According to r2SCAN+rVV10, the etch step (*O)SiF3 + H2O(g) → *OH + SiF3(OH)(g) (H2O breaking the last Si-O back bond; once the site has reacted with 2 HF) on amorphous SiO2 surface with an OH density of 4.1 nm⁻² (site with one Si atom initially bonded to three F (1.56, 1.57, 1.57 Å) and one O (1.60 Å), 1.45 nm² surface cell) (remark: one patch of a glass that a learned potential made; one site of one small amorphous model; the surface is metastable, as it has a lower form) has a Bader charge on the reacting Si atom in the transition state of 3.38 e and a Bader charge on the reacting H atom in the transition state of 0.65 e.

At the ωB97M-V//PBE0-D3(BJ) level, the gas-phase reaction Hf(NiPr2)4 → HfH(NiPr2)3 + iPrN=CMe2 (remark: not checked against measurements) shows a reaction enthalpy at 298 K of 136.4 kJ/mol, a ΔG (298 K, 1 bar) of 66 kJ/mol, a ΔG (500 K, 1 bar) of 19 kJ/mol and a ΔG (700 K, 1 bar) of -27 kJ/mol.

According to ωB97M-V//PBE0-D3(BJ), the gas-phase reaction GeH3Ph → GeH2 + C6H6 (remark: not checked against measurements) has a reaction enthalpy at 298 K of 126.5 kJ/mol, a ΔG (298 K, 1 bar) of 89 kJ/mol, a ΔG (500 K, 1 bar) of 62 kJ/mol and a ΔG (700 K, 1 bar) of 36 kJ/mol.

According to hybrid DFT (HSE06), an antimony-vacancy complex (Sb_Ge–V_Ge) in diamond-cubic germanium (total magnetic moment 1 μB for q = 0 and 2 μB for q = -1) (remark: the spin is unsure; depends on the cell's size) has a transition level ε(0/-1) measured from the VBM of 0.18 eV and a transition level ε(0/-1) measured down from the CBM of 0.61 eV.

At the r2SCAN + Boltzmann transport with a constant mean free path level, SrHg2 in Imma, #74 (r2SCAN-optimized geometry with lattice parameters a < b < c) (remark: not checked against measurements) shows a three-axis-averaged transverse orbital Δρ/ρ(0) at Bℓ = 100 T nm (ℓ the mean free path) of 3.0 %, a three-axis-averaged transverse orbital Δρ/ρ(0) at Bℓ = 1000 T nm (ℓ the mean free path) of 62 %, a longitudinal orbital magnetoresistance Δρ/ρ at Bℓ = 100 T nm, averaged over three axes of 1.3 % and a longitudinal orbital magnetoresistance Δρ/ρ at Bℓ = 1000 T nm, averaged over three axes of 20 %.

According to vdW-DF2, EtOH adsorbed on Ir(111), with a quarter layer of O in fcc hollows (2×2) (intact molecule, surface coverage 0.98 nm^-2) (remark: not checked against measurements) has an adsorption energy (negative if bound) of -0.71 eV.

According to rev-vdW-DF2, Al(EtCp)I2 adsorbed on Al/Ir-terminated IrAl(110) (remark: this method missed its lab check) has an adsorption energy E_ads (negative = bound) of -3.66 eV and a ΔE_form (ref. Al(s), CH4(g), HI(g), H2(g)) of 1.28 eV.

According to PBEsol on rescaled r2SCAN geometries, an added fluorine atom in amorphous TiN (avg. over cells, lowest-energy site occupancy 1/2, equilibrium with F2 (ideal gas)) (remark: not checked against measurements; a cell of the glass isn't fully settled; a most stable site has a host atom moved to another place, and a lower one may have been missed; a learned potential made the glass) has a log₁₀(P_gas/1 bar) at T = 25 °C of -131.1, a log₁₀(P_gas/1 bar) at T = 100 °C of -103.0 and a log₁₀(P_gas/1 bar) at T = 400 °C of -53.5.

At the HSE06 on r2SCAN geometries (VASP) level, Al substituting for Ga at an extrinsic stacking fault (ESF) on (111) in gallium arsenide (GaAs) in F-43m, #216 (charge state 0) (remark: not checked against measurements) shows a segregation energy at the site closest to the fault plane (negative = bound) of -0.011 eV.

At the transition-state theory on r2SCAN+rVV10 level, the reaction O-H* + Ru(tmm)(CO)3 → O-Ru(CO)3(tmm·H)* (Ru(tmm)(CO)3 = tricarbonyl(trimethylenemethane)ruthenium) on TiN(111) ending in a complete oxygen layer at the would-be nitrogen sites, with every third O atom bonded to H (0.93 nm² surface unit cell, gas-phase pressure of 10 Pa) (remark: this method missed its lab check on sticking probabilities; a structure isn't fully relaxed; the product can fall back, so it assumes a further step that takes 1 s; the saddle may be that of another motion) shows a log10(r_net / s⁻¹) per site at 150 °C, competing reactions neglected of -10.9, a log10(r_net / s⁻¹) per site at 250 °C, competing reactions neglected of -9.0, a log10(r_net / s⁻¹) per site at 350 °C, competing reactions neglected of -9.0 and a log10(r_net / s⁻¹) per site at 450 °C, competing reactions neglected of -9.7.

According to PBE0-D4//rev-vdW-DF2, solid-phase SiI4 (molecular crystal, space group Pa-3, 8 formula units per primitive cell) (remark: the same calculation in rev-vdW-DF2 missed its lab check on differences between like compounds) has a static-lattice sublimation energy of 97.5 kJ/mol, an enthalpy of sublimation at 298 K of 92.7 kJ/mol and a DFT-D4 dispersion term in the electronic sublimation energy of 105.2 kJ/mol.

At the HSE06 ΔSCF on r2SCAN geometries level, Al on Hf's site next to Sn on Hf's site in monoclinic HfO2 in P21/c (charge -3, atom: Sn with 7 O at 2.17 to 2.71 Å, part of the defect) (remark: such values missed their lab check, which had only other elements) shows a Sn 3d BE shift referenced to the tin-on-hafnium defect with charge 0 of -2.41 eV.

According to transition-state theory with Eckart tunneling on ωB97M-V//ωB97X-D3(BJ), the gas-phase reaction Hf(N(CH3)2)3Cp + cyclo[CH2SiH2CH2SiH2] → Hf(CH2SiH2CH2SiH2N(CH3)2)(N(CH3)2)2Cp (second reactant: a molecular model of a carbosilane ring of two Si; surface modeled: a low-k organosilicate) (remark: not checked against measurements; another of the model's groups binds in the highest saddle, which may lie too low) has a log₁₀ reaction probability per collision (100 °C, high-pressure limit) of -15.3, a log₁₀ reaction probability per collision (200 °C, high-pressure limit) of -13.8, a log₁₀ reaction probability per collision (300 °C, high-pressure limit) of -12.8 and a log₁₀ reaction probability per collision (400 °C, high-pressure limit) of -12.1.

According to ωB97M-V//r2SCAN+rVV10, the reaction N-H* + Ta(NtBu)(NMe2)3 → N-Ta(NHtBu)(NMe2)3* (Ta(NtBu)(NMe2)3 = (tert-butylimido)tris(dimethylamido)tantalum) on amorphous Si3N4 with 4.3 NH2 and 4.3 NH per 100 Å² of surface (A = 1.16 nm² per cell) (remark: not checked against measurements; its edge-sharing tetrahedra may be unusually reactive; one patch of a glass that a learned potential made; the slab has a lower form) has an E(adsorbed products) − E(separated reactants) of -1.51 eV.

At the r2SCAN+rVV10 level, a surface Si atom (bonded to 4 Ni and Si, and to O of the adsorbate; level with the adsorbate-free surface's top heavy atom) beside intact adsorbed WOCl4 on clean NiSi(010) surface (indexed in Pnma with b as the shortest axis) (adsorbed at an areal density of 0.89/nm²) (remark: the thin slab distorts; the surface is metastable, as it has a lower form; at best metastable, as a reacted form is lower) shows a shortest Si–Ni bond length of 2.24 Å, a largest bonded Si–Ni distance of 2.44 Å, a r(Si-Si) of 2.43 Å and a substrate–adsorbate bond distance d(Si–O) of 1.68 Å.

At the r2SCAN with semicore states level, an O atom (bonded to 4 In at 2.13 to 2.35 Å) (the higher in coupling of 2 such) in In2O3 (amorphous) (quenched, defect-free, sample ID 1) (remark: such values missed their lab check; a learned potential made the glass; the sign means little, as η is near 1) shows an electric quadrupole coupling constant C_Q of the O-17 nucleus of 2.91 MHz.

According to r2SCAN+rVV10, wurtzite AlN co-doped with Be (8.33% of cation sites) and Zr (8.33% of cation sites) (stress-free, Al40Be4Zr4N48 SQS supercell, one configuration, monodomain) has a clamped-ion piezoelectric constant e33 of -0.49 C/m2, a piezoelectric tensor component e33, internal-displacement contribution of 2.38 C/m2 and an unrelaxed-ion elastic constant C33 of 442 GPa.

According to HSE06 on r2SCAN+rVV10 geometries, Cd-doped tetragonal (P42/nmc) Hf0.5Zr0.5O2 with Cd on 9.38% of cation sites and compensating vacancies on 4.69% of O sites (zero stress, one Zr15Hf14Cd3O61 special quasirandom structure (SQS)) (remark: not checked against measurements; the polar phase is strongly distorted; a more distorted form of the stress-free polar phase is lower; the tetragonal cell is distorted, and is tetragonal only on average) has a highest occupied level relative to that of the polar Pca2_1 phase, aligned at the anions of -0.14 eV and an E_CBM − E_CBM(polar Pca21 phase), aligned at the anions of -0.12 eV.

According to CCSD(T)//ωB97X-D3(BJ), the gas-phase dissociative ionization e⁻ + GeCl2(NH2) → GeCl2 + NH2⁺ + 2 e⁻ (remark: not checked against measurements) has an Eth (thermochemical, 0 K) of 12.75 eV.

At the r2SCAN+rVV10//rev-vdW-DF2 level, Al-terminated RuAl(100) slab with adsorbed cyclo[CH2CH2CHCHCH] (remark: the same calculation in rev-vdW-DF2 missed its lab check) shows an energy of formation from CH4(g) and H2(g) of 4.91 eV.

At the r2SCAN-D4//ωB97X-D3(BJ) level, gaseous CuI2 (name: copper diiodide) (remark: not checked against measurements; the double hybrid and the other functionals disagree; probably a little low, as the bonds to iodine come out too short) shows a vertical first electron affinity of 3.54 eV and a VDE (anion) of 3.61 eV.

According to B3LYP-D4/C-PCM with 12 explicit outer waters, [RuF5(OH)]³⁻(aq) (octahedral, one unpaired electron) has a d_avg(Ru–F) of 2.047 Å, a ⟨r(Ru–OOH)⟩ of 1.978 Å, a number of solute–outer water hydrogen bonds with the solute as donor of 1 and a total number of HBs accepted from the outer solvating waters of 11.

At the RPBE-D3//r2SCAN+rVV10 level, AlMe3 adsorbed on AlN(0001), with three F for every four top Al atoms (coverage 1.00 per nm², intact) (remark: not checked against measurements; the slab has an unscreened polarization field; a bond of the surface opens) shows an adsorption energy referenced to half a gas-phase Al2Me6 dimer of -2.54 eV.

At the HSE06 ΔSCF on r2SCAN geometries level, the germanium-nitrogen pair (Ge_Si–N_Si) in diamond cubic silicon in Fd-3m, #227 (charge +1, atom: N with 3 Si at 1.97 Å and 1 Ge at 2.34 Å, part of the defect) (remark: such values missed their lab check; one k-point can split like atoms by about 0.3 eV) shows a N 1s BE shift referenced to the nitrogen-on-silicon defect with charge -1 of 1.88 eV.

According to hybrid DFT (HSE06), the gallium-antimony pair (Ga_Si–Sb_Si) in zinc-blende Si0.5Ge0.5 (alloy with ordered site occupancies, energetically preferred defect structure taken separately for each charge) (remark: not checked against measurements) has a ΔEf (q = 0) at a hydrostatic volume change ΔV/V0 = -1.5% of 134 meV, a ΔEf (q = 0) at a hydrostatic volume change ΔV/V0 = +1.5% of -130 meV, a strain-induced change in formation energy of the defect in charge state 0, most favourable orientation, (001) biaxial strain of -2% of 221 meV, a strain-induced change in formation energy of the defect in charge state 0, most favourable orientation, (001) biaxial strain of +2% of -230 meV, a formation enthalpy change of the defect in charge state 0 with uniaxial loading along [110] to -1% strain, preferred orientation of 52 meV and a formation enthalpy change of the defect in charge state 0 with uniaxial loading along [110] to +1% strain, preferred orientation of -56 meV.

According to HSE06 on r2SCAN geometries, an In atom (bonded to 6 O at 2.06 to 2.36 Å) in InGaZnO4 (amorphous) (quenched, defect-free, sample ID 8) (remark: such values missed their lab check, which had only other elements; a learned potential made the glass) has a ¹¹⁵In quadrupolar coupling constant C_Q of -313 MHz.

At the DFT (PBEsol) level, Nb in Im-3m (in shear on (123) along [-1-11], other stresses relaxed) (remark: not checked against measurements) shows a γ_eng at τ_peak of 21 %.

According to scalar-relativistic r2SCAN, the technetium–ruthenium neutral-atom pair in isolation (b = 0 trajectory on the lowest electronic state found, as a function of relative translational energy) (remark: not checked against measurements; r2SCAN's free Tc atom has a configuration that isn't the lowest in CCSD(T)) has a closest-approach distance at 1 eV of 1.650 Å, a closest-approach distance at 3 eV of 1.596 Å, a closest-approach distance at 10 eV of 1.482 Å, a closest-approach distance at 30 eV of 1.326 Å, a closest-approach distance at 100 eV of 1.112 Å and a closest-approach distance at 300 eV of 0.905 Å.

At the hybrid DFT (HSE06) level, an interstitial titanium atom in zinc-blende ZnTe (remark: a lower state may be missing; this method missed its lab check on levels) shows a zero-phonon line for electron capture in charge state +2 of 1.43 eV, a Franck-Condon shift dFC for capture of an electron by a center of charge +2 of 0.14 eV, a mean phonon energy ħω for electron capture at q = +2 of 21 meV, a S (Huang–Rhys, lower bound) for e⁻ capture at q = +2 of 6.9, a classical ΔEb for nonradiative electron capture at charge +2 of 2.87 eV and a luminescence band maximum for radiative capture of an electron by the defect with charge +2 of 1.28 eV.

According to DFT (r2SCAN), a Ga atom (with a share of the trapped electrons; neighbours O at 1.86, 1.91 and 1.94 Å; nearest metal Zn at 2.38 Å; 1.71 Å from the defect) at an O vacancy (charge 0; the missing O was bonded to 2 In, 1 Ga and 1 Zn; nearest metals Ga at 1.7 Å, Zn at 1.7 Å, In at 2.5 Å, In at 3.0 Å and Ga at 3.5 Å) in In-Ga-Zn oxide (amorphous, 5:1:3 metal atomic ratio) (remark: a learned potential made the glass) has a change in atomic-sphere s occupancy Δns (same atom, with the defect minus without) of 0.11.

At the r2SCAN-D4//ωB97X-D3(BJ) level, dissociative electron attachment to gas-phase NbO2F yielding O⁻ and NbOF (remark: not checked against measurements) shows an Eth (thermochemical, 0 K) of 5.37 eV.

According to ωB97M-V//ωB97X-D3(BJ), gaseous InF2(thf) (name: difluoro(tetrahydrofuran)indium) (remark: not checked against measurements) has an adiabatic electron affinity (anion is a weakly bound complex of fragments) of 2.65 eV.